Computed values

Calculations on a slab model of the orthorhombic Pca21 Hf0.5Zr0.5O2 (111) surface (free-standing, 5 cation layers) (5 H2O adsorbed for every 45 Å² of each face, alternately stacked Hf and Zr planes, polar direction parallel to c) with r2SCAN on r2SCAN+rVV10 geometries (remark: not checked against measurements; some molecules are loosely bound and turn easily; sensitive to the arrangement of H) yield a vacuum level (VL) offset of the +P face with respect to the −P face of -2.61 eV. Calculations on a slab model of the orthorhombic Pca21 HfO2 (111) surface (free-standing, 3 cation layers) (c as the polar axis, uptake of 4 H2O per surface in a 45 Å² cell) with r2SCAN on r2SCAN+rVV10 geometries (remark: not checked against measurements; some molecules are loosely bound and turn easily; sensitive to the arrangement of H) yield a vacuum level (VL) offset of the +P face with respect to the −P face of -2.46 eV. Calculations on a slab model of the orthorhombic Pca21 ZrO2 (111) surface (free-standing, 5 cation layers) (c as the polar axis, uptake of 1 H2O per surface in a 46 Å² cell) with r2SCAN on r2SCAN+rVV10 geometries (remark: not checked against measurements; it may have no barrier to the lower form; sensitive to the arrangement of H; only metastable) yield a vacuum level (VL) offset of the +P face with respect to the −P face of -1.55 eV.